Calculated properties

According to HSE06 hybrid DFT, a neutral Be-on-Zn antisite in BeZnSe2 in P-4m2 (32-atom cell) has a computed largest energy gap near the Fermi level of 3.576 eV and a computed occupied-unoccupied gap of 3.576 eV.